Computed values

Ba2Mg6SnSi2 (Cm)
functional: r2SCAN
density of states within about 0.4 eV of the Fermi energy: 0.354 states/eV per atom

Cs4MoS4 (P-43m), lattice fixed to that of Rb4MoS4
functional: HSEsol
net magnetization: 0.22 μB per atom

CaRh2O6 (P-31m), lattice fixed to that of SrRh2O6
functional: TM
remark: doubtful: the average over energy may be far from the value at the Fermi level itself, and can even change the other way
density of states within about 0.2 eV of the Fermi energy: 0.539 states/eV per atom

K4Au4SnPb (C2)
functional: PBEsol
formation energy from the elements: -0.26 eV atom⁻¹

LiCuVF6 (P312)
functional: HSE06
remark: doubtful
computed energy gap: 0.00 eV

Ba2IrO4 (I4/mmm), -1% biaxial strain in the (001) plane
functional: MS-B86bl
density of states within about 0.2 eV of the Fermi energy: 0.519 states/eV per atom
energy relative to the unstrained structure: 2.959 meV atom⁻¹
direction-averaged in-plane stress σip (positive for tension): -2.998 GPa

D03 Fe3Si, in the ferromagnetic phase
functional: rev-vdW-DF2
remark: doubtful: it includes the strain energy of another functional's geometry
formation energy from the elements: -0.33 eV atom⁻¹
expt.: Fe3Si (Fm-3m): formation enthalpy = -93.8 kJ/mol (298 K)

Sr2NbN3 (C2/c), (001) plane strained biaxially by +2%, remaining dimensions unchanged
functional: PBEsol
remark: doubtful
harmonic mean of the directional hole effective masses: 2.337 m_0